formula & symmetry & case & method & remark & result \\
\hline
Ba$_2$O$_2$Te & C2/m, #12 & - & r²SCAN & - & hole effective mass m$_h$* harmonically averaged over directions 0.661 m0 \\
BaI$_6$Sn$_2$ & R-3m, #166 & - & rev-vdW-DF2 & - & calculated minimum direct energy gap 1.837 eV \\
MgNY$_3$ & Pm-3m, #221 & - & r²SCAN & - & wavenumber of the lowest-lying optical phonon at the Brillouin zone centre (negative if imaginary) 117.5 cm⁻¹ \\
KRhTe$_2$ & P-3m1, #164 & - & PET-MAD-S 1.6 (machine-learned potential) & - & bulk elastic modulus 44 GPa \\
LaScO3 & P21/m & - & r²SCAN & without LO-TO splitting & maximum zone-center phonon frequency (no LO-TO splitting) 608 cm⁻¹ \\
MgHfZn & I4mm & - & r²SCAN & - & room-temperature resistivity 21.8 μΩ cm \\
Sc3GeSe2 & Immm & +3% uniaxial strain along [100], other dimensions held & r²SCAN & - & wavenumber of the lowest-lying optical phonon at the Brillouin zone centre (negative if imaginary) 112.5 cm⁻¹ \\
CdS$_5$SeZn$_5$ & P3m1, #156 & - & PBEsol & doubtful & mean high-frequency relative permittivity 6.371; mean long-wavelength refractive index 2.524 \\
HfAuAl & F-43m & +1% biaxial strain in the (001) plane & LDA & - & volume 19.8 Å³/atom \\
FeRuGa6 & Pmn21 & - & B3LYP & - & G$_H$ 65.43 GPa; isotropic Young's modulus in the Voigt–Reuss–Hill (VRH) scheme 161.8 GPa; highest Γ-point phonon frequency of the simulation cell 312.8 cm⁻¹; ΔH$_{mix}$ relative to FeGa$_3$ (P42/mnm) and RuGa$_3$ (P42/mnm) 4.621 meV/atom; polycrystalline Poisson's ratio ν (Hill average) 0.236; longitudinal acoustic velocity (polycrystalline average) 5.244 km s⁻¹ \\
copper zinc silicon sulfide & Pc, #7 & - & r²SCAN & without LO-TO splitting & maximum zone-center phonon frequency (no LO-TO splitting) 511 cm⁻¹ \\
AlIr & P4/mmm, #123 & - & HSE12s & - & calculated E$_{gap}$ 0.00 eV \\
Au$_2$Ni$_3$Sn$_2$ & R-3m, #166 & - & AM05 & - & volume 15.3 Å³/atom \\
Zn$_2$Zr & P-62m, #189 & - & r²SCAN & doubtful: the average over energy may be far from the value at the Fermi level itself, and can even change the other way & DOS near E$_F$ (about ±0.2 eV) 0.314 states/eV per atom \\
ZrAuCu4 & F-43m & -0.8% biaxial strain in the (111) plane & PBEsol & - & volume 13.4 Å³/atom \\
AlBiCd$_2$O$_6$ & R3, #146 & with the lattice vectors of Mg$_2$AlBiO$_6$ & PBEsol & without LO-TO splitting & maximum zone-center phonon frequency (no LO-TO splitting) 768 cm⁻¹ \\
aluminum vanadate & F-43m, #216 & biaxial ε$_∥$ = -2%, (001) plane & HSE06 & - & calculated E$_{gap}$ 5.05 eV \\
CdMg$_4$S$_5$ & R3m, #160 & - & PBEsol & - & hole effective mass m$_h$* harmonically averaged over directions 0.598 m0; G$_H$ 17.98 GPa; isotropic Young's modulus in the Voigt–Reuss–Hill (VRH) scheme 48.95 GPa; single-crystal elastic constant C11 89.46 GPa; single-crystal elastic constant C12 46.81 GPa \\
AgPtRu$_2$ & Pmmm, #47 & - & HSE06 & - & DOS near E$_F$ (about ±0.2 eV) 0.688 states/eV per atom; Fermi-surface average of v$_F$ 5.758 10⁵ m/s \\
SeTe$_3$V$_8$ & I4mm, #107 & - & r2SCAN+D3(BJ) & - & calculated E$_{gap}$ 0.00 eV \\
AgBr$_6$I & Fm-3m, #225 & - & PBEsol & without LO-TO splitting & maximum zone-center phonon frequency (no LO-TO splitting) 177 cm⁻¹ \\
Sc2RuIn & P4/mmm & at 1.5 GPa & r²SCAN & - & wavenumber of the lowest-lying optical phonon at the Brillouin zone centre (negative if imaginary) 113.6 cm⁻¹ \\
Ba$_4$OTe$_3$ & Pm-3m, #221 & - & r²SCAN & - & hole effective mass m$_h$* harmonically averaged over directions 1.385 m0 \\
Pd$_6$TaW & Cmmm, #65 & - & r²SCAN & - & heat of formation -0.25 eV per atom \\